Computed values

r²SCAN gives Li2MgTiO4 (Pc) a piezoelectric d coefficient for hydrostatic loading of 9.7 pC/N, a maximum shear piezoelectric coefficient of 35.5 pC/N and a maximum thickness-shear mode (TSM) coupling k² of 28.5 %.